Computed values

Task: estimate the DFT (r2SCAN) result for HfVSi (space group P4/nmm, no. 129) (remark: without LO-TO splitting).
Answer: highest Γ-point phonon frequency 395 cm^-1